First-principles data

DFT (LDA) predicts that tetragonal O6 Pb1 Sr2 Ti1 (P4/mmm) has a formation enthalpy of -2.72 eV atom⁻¹.

DFT (PBE) gives tetragonal Fe1 La2 O6 Ti1 (P4/mmm) a formation enthalpy of -2.80 eV atom⁻¹.

DFT (LDA) predicts that Y3Ga2Al3N8 (Pm) (remark: doubtful: it includes the strain energy of another functional's geometry) has a formation enthalpy of -1.41 eV atom⁻¹.

DFT (LDA) gives monoclinic In2 Sb2 Se1 Te5 (Pm) (remark: doubtful: it includes the strain energy of another functional's geometry) a formation enthalpy of -0.23 eV atom⁻¹.

PBE+U gives rhombohedral Fe1 O7 V3 (R$\bar{3}$) a formation enthalpy of -2.22 eV atom⁻¹.

PET-OMat-S (machine-learned potential) gives Mn3Co (P4/mmm) a formation enthalpy of 0.02 eV atom⁻¹.

DFT (PBE) gives orthorhombic Ba1 Pb2 S7 Zr1 (Imma) (remark: doubtful: it includes the strain energy of another functional's geometry) a formation enthalpy of -0.73 eV atom⁻¹.

PBE+U predicts that orthorhombic Co6 Er2 O13 Sr4 (Fmmm) has a formation enthalpy of -2.35 eV atom⁻¹.

PET-MAD-S 1.6 (machine-learned potential) predicts that trigonal Cd3 Hg3 Se2 Te4 (P3m1) has a formation enthalpy of -0.42 eV atom⁻¹.

vdW-DF-cx predicts that orthorhombic Cu3 Ni3 Sn2 (Amm2) has a formation enthalpy of -0.06 eV atom⁻¹.

DFT (PBE) predicts that rhombohedral ordered Zr$_{0.5}$Ti$_{0.5}$Ge (R$\bar{3}$m) has a formation enthalpy of -0.60 eV atom⁻¹.

DFT (LDA) predicts that hexagonal Pt1 S1 Te1 (P$\bar{6}$m2) (remark: doubtful: it includes the strain energy of another functional's geometry) has a formation enthalpy of -0.04 eV atom⁻¹.

DFT (PBE) gives Sr4MgTi3O10 (I4/mmm) (remark: doubtful: it includes the strain energy of another functional's geometry) a formation enthalpy of -2.86 eV atom⁻¹.

PET-OMat-S (machine-learned potential) gives orthorhombic Al8 Pt3 Ti1 (C222) a formation enthalpy of -0.50 eV atom⁻¹.

DFT (LDA) predicts that rhombohedral C1 Hf1 Si1 V1 (R3m) (remark: doubtful: it includes the strain energy of another functional's geometry) has a formation enthalpy of -0.54 eV atom⁻¹.

PW91 predicts that B1 SnC has a formation enthalpy of 1.32 eV atom⁻¹.

rev-vdW-DF2 predicts that hexagonal Re1 S2 Se2 Ta1 (P$\bar{6}$m2) has a formation enthalpy of -0.59 eV atom⁻¹.

DFT (PBEsol) predicts that orthorhombic S3 W1 (Cmce) has a formation enthalpy of -0.34 eV atom⁻¹.

rVV10 predicts that α-cristobalite SiO$_{2}$ has a formation enthalpy of -2.88 eV atom⁻¹. As measured, it has a formation enthalpy of -216.9 kcal/mol (α-cristobalite, 298 K).

DFT (PBE) predicts that dolomite-type SrB$_{2}$SnO$_{6}$ has a formation enthalpy of -2.39 eV atom⁻¹.

DFT (PBEsol) predicts that trigonal ordered ZnSe$_{0.5}$S$_{0.5}$ (P3m1) (P3m1 ordered phase, 38% dissimilar pairs) has a formation enthalpy of -0.73 eV atom⁻¹.

DFT (LDA) predicts that MnSi (F-43m) has a formation enthalpy of 0.97 eV atom⁻¹. In the lab, MnSi (P213) shows a formation enthalpy of -60.7 kJ/mol (298 K).

MACE-MPA-0 (machine-learned potential) gives monoclinic Ge1 O6 Si2 (C2) a formation enthalpy of -2.57 eV atom⁻¹.

MACE-MPA-0 (machine-learned potential) predicts that NbMo2Si6 (C222) has a formation enthalpy of -0.51 eV atom⁻¹.

MS2 predicts that tetragonal Hf2 K1 La1 O6 (P4/mmm) (remark: doubtful: it includes the strain energy of another functional's geometry) has a formation enthalpy of -3.46 eV atom⁻¹.

PBE+D3(BJ) predicts that hexagonal CaH$_{2}$ (remark: doubtful: it includes the strain energy of another functional's geometry) has a formation enthalpy of -0.60 eV atom⁻¹. When CaH2 (Pnma) is measured, the formation enthalpy is -0.649 eV/atom (298 K, calorimetry).

LAK gives Mg6Sb3As (R-3m) (remark: doubtful: it includes the strain energy of another functional's geometry) a formation enthalpy of -0.29 eV atom⁻¹.

DFT (PBEsol) gives tetragonal Ag1 Cd2 Sr1 (P4/mmm) a formation enthalpy of -0.16 eV atom⁻¹.

DFT (PBEsol) predicts that Co6HgSn (R-3m) has a formation enthalpy of 0.25 eV atom⁻¹.

DFT (PBEsol) predicts that trigonal Au1 Cu5 Sn6 (P$\bar{3}$m1) has a formation enthalpy of -0.10 eV atom⁻¹.

MACE-MPA-0 (machine-learned potential) predicts that trigonal Fe1 Ni2 Pt1 (P3m1) has a formation enthalpy of 0.00 eV atom⁻¹.

DFT (PBEsol) predicts that Zr2NbCN2 (Cm) (Cm order with 44% unlike pairs) has a formation enthalpy of -1.05 eV atom⁻¹.